Li2InSbBr6 (R-3) by r2SCAN+rVV10 -> m_e* 0.74 mₑ
Ca2ScRhO6 (calcium scandium rhodium oxide) (P21/c, no. 14) by DFT-HSE06 -> calculated direct gap E_g^dir 1.08 eV
Mn-Cu-Al compound MnCu2Al3 (P4/mmm, no. 123) by DFT-r2SCAN -> absorption cross section per particle volume (C_abs/V) for a small sphere immersed in water, 400 to 700 nm 12 μm²/μm³, absorption cross section per particle volume (C_abs/V) for a small sphere immersed in water, 700 to 1350 nm 4.3 μm²/μm³
La6AuIn5 (Immm) by DFT-r2SCAN -> La 5d PDOS at E_F (states/eV/La atom) 1.11, La 4f PDOS at E_F (states/eV/La atom) 0.082, Au 5d PDOS at E_F (states/eV/Au atom) 0.19, In 5s PDOS at E_F (states/eV/In atom) 0.036, In 5p PDOS at E_F (states/eV/In atom) 0.38
CaPb2PuO6 (calcium lead plutonium oxide) (P21/c, no. 14) by DFT-r2SCAN -> net spin moment 0.20 μB/atom
CeYS3 (cerium yttrium sulfide) (Pnma, no. 62) by DFT-r2SCAN -> average net Bader charge per Ce atom 1.88 e, average net Bader charge per Y atom 2.03 e, average net Bader charge per S atom -1.31 e
BaLaMnO4 (Pnma) by r2SCAN+U -> effective electron mass in the b direction 7.4 mₑ, c-axis electron effective mass 24 mₑ
Y8SiTe3S3 (R-3m, no. 166) by r2SCAN+rVV10 -> ρλ figure of merit along the worst transport axis 73.0 ×10⁻¹⁶ Ω m²